Calculated properties

Crystal & Symmetry & Case & Theory & Volume [Å³ per atom] \\
\hline
AuZn$_2$Bi & No. 11 & - & r²SCAN+rVV10 & 20 \\
CuSc3O5 & P21/m & - & r2SCAN & 12 \\
Ag$_2$RuCO$_2$F$_6$ & No. 2 & - & r²SCANh & 16 \\
CuCoIn2Se5 & P-1 & - & r²SCAN+rVV10 & 23 \\
Pt$_2$Au$_2$ZrO$_5$ & No. 31 & - & r2SCAN & 13 \\
Mn$_7$Ir$_4$Pt & No. 115 & - & r2SCAN & 14 \\
Ba$_3$Sb$_2$P$_4$ & No. 2 & - & r2SCAN & 32 \\
La$_{13}$Gd$_3$O$_{23}$ & No. 156 & - & r2SCAN & 16 \\
Ca$_4$P$_2$Se & No. 9 & - & r2SCAN & 24 \\
TiV$_3$Pd$_8$ & No. 47 & - & r2SCAN & 15 \\
AcPtPb & P63/mmc & - & r2SCAN & 29 \\
BeMn$_2$F$_6$ & No. 142 & - & r²SCAN+U & 10 \\
Bi$_2$B$_9$S$_9$ & No. 164 & spin-unpolarized & r²SCAN+rVV10 & 17 \\
MgHfZn$_2$ & No. 160 & - & r2SCAN & 18 \\
Cu$_4$MgO$_3$ & No. 71 & - & r2SCAN & 12 \\
Sn$_2$IrO$_6$ & No. 65 & - & r²SCAN+rVV10 & 12 \\